Calculations on AlAs (F-43m) with Cd on 6.25% of the Al sites (1.4×10²¹ cm⁻³) (periodic array of neutral dopants, at the undoped r2SCAN lattice, no spin-orbit coupling) with DFT (r2SCAN) (remark: not checked against measurements) yield an impurity scattering potential for holes (rms matrix element times cell volume) at q = 0.78 Å⁻¹ and 0.18 eV from the valence band edge of 110 eV Å³.
With TASK on r²SCAN geometries, we obtain for beryllium-doped InAlP2 (P-4m2) with [Be_Al] = 1.4×10²¹ cm⁻³ (12.5% of that sublattice) (ordered alloy, neutral dopants in a periodic supercell, undoped r2SCAN lattice parameters, without SOC) (remark: not checked against measurements) an impurity scattering potential for holes (rms matrix element times cell volume) at q = 0.78 Å⁻¹ and 0.21 eV from the valence band edge of 36 eV Å³.
Calculations on 4H-SiC:In (P63mc, 0.781% of C sites, [In] = 3.8×10²⁰ cm⁻³) (charge-neutral periodic doping, hexagonal site bonded to 4 silicon atoms, cell fixed to the undoped r2SCAN lattice, dopant site symmetry 3m, no spin-orbit interaction) with TASK on r²SCAN geometries (remark: not checked against measurements; another form is close in energy, and other methods may prefer it) yield an impurity scattering potential for holes (rms matrix element times cell volume) at q = 0.31 Å⁻¹ and 0.06 eV from the valence band edge of 77 eV Å³.
Calculations on crystalline InAlP2 (P-4m2) with 6.8×10²⁰ cm⁻³ of Cd impurities at 6.25% Al-site occupancy (ordered alloy, neutral dopants in a periodic supercell, undoped r2SCAN lattice parameters, without SOC) with TASK on r²SCAN geometries (remark: not checked against measurements) yield an impurity scattering potential for holes (rms matrix element times cell volume) at q = 0.55 Å⁻¹ and 0.19 eV from the valence band edge of 73 eV Å³.